DFT results

| crystal | space group | functional | result |
|---|---|---|---|
| Co3NiPt4 | I4/mmm | r2SCAN | hyperbolic bandwidth 0.00 eV; average interband ε₂ between 800 and 2500 nm 36 |
| VRu3Si | Cmcm | r2SCAN | formation energy from the elements -0.45 eV/atom |
| AlTaS4 | P2/m | r2SCAN+rVV10 | conduction-band effective mass 0.26 m_e |
| CaLa7Sc8O24 | Pm | r2SCAN | zz component of the Ca electric-field-gradient tensor in its principal axis system -2.90 ×10²¹ V/m²; EFG asymmetry parameter η at the Ca site 0.07; Ca quadrupolar coupling constant CQ (absolute value) 2.86 MHz; highest nuclear quadrupole resonance frequency of calcium 0.612 MHz |
| Cs3AcSb2O8 | P-3m1 | r2SCAN | conduction-band effective mass 0.49 m_e |
| FeF6 | C2/c | HSE06 | calculated minimum direct band gap 2.97 eV |
| Mo4Mn3 | P6/mmm | r2SCAN | hyperbolic bandwidth 0.00 eV; average interband ε₂ between 800 and 2500 nm 71 |
| SnGeP2 | Ima2 | r2SCAN | mean Bader atomic volume of tin 19.5 Å3; mean Bader atomic volume of germanium 16.9 Å3; mean Bader atomic volume of phosphorus 22.2 Å3 |
| NiSbF | Pmmn | r2SCAN | Sb quadrupolar coupling constant CQ (absolute value) 365 MHz; highest nuclear quadrupole resonance frequency of antimony 96.9 MHz; zz component of the F electric-field-gradient tensor in its principal axis system 18.1 ×10²¹ V/m²; EFG asymmetry parameter η at the F site 0.08 |
| CaSn2Bi2 | R-3m | r2SCAN+rVV10 | lightness (L*) 83; CIELAB a* 0.00; colour coordinate b* -5; CIELAB chroma 5 |
| B2 LuIr | - | r2SCAN | plasma frequency 3.91 eV; RMS Fermi velocity 5.59 ×10⁵ m/s; λ × ρ0 20.0 ×10⁻¹⁶ Ω m² |
| Ti3Fe8Al | R3m | r2SCAN | zz component of the Al electric-field-gradient tensor in its principal axis system 0.09 ×10²¹ V/m²; EFG asymmetry parameter η at the Al site 0.00; Al quadrupolar coupling constant CQ (absolute value) 0.303 MHz; highest nuclear quadrupole resonance frequency of aluminum 0.091 MHz |